First-principles data

M-phase (P21/c) HfO2 (110) film with 5 layers of metal ions and vacuum on both sides, zero adsorbate coverage by HSE06 on r²SCAN+rVV10 geometries (remark: this method missed its lab check; the k-mesh can miss a band edge) → bulk-based ionization potential (IP) of the surface with higher E_vac 6.91 eV, ionisation energy from the bulk band edge (face with the lower vacuum level) 6.88 eV